Simulation summary

SiO2 on Si0.75Ge0.25(110) with the in-plane lattice parameter of the Si0.75Ge0.25 fixed to that of Si, Si dangling bond (backed by three Si, a centre of the Pb family) near the interface, 0.7 Å into the Si0.75Ge0.25 from interface 2, total charge 0, reaction: Si-H + HF → Si-F + H2 / RPBE (remark: one path at one site in one model; an end point may not be fully relaxed; not checked against measurements) / Ea,fwd: 1.16 eV
Ge dangling bond (back-bonds to two Ge and one Si) near the interface of SiO2 on strain-relaxed Si0.25Ge0.75(001), 0.5 Å into the Si0.25Ge0.75 from interface 2, total charge 0, reaction: Ge-H → bare Ge + H in a nearby bond / HISS (remark: one path at one site in one model; more than one step, with one saddle converged; the same calculation in HSE06 missed its lab check) / Ea,fwd: 2.39 eV / barrier height for the reverse reaction: 0.82 eV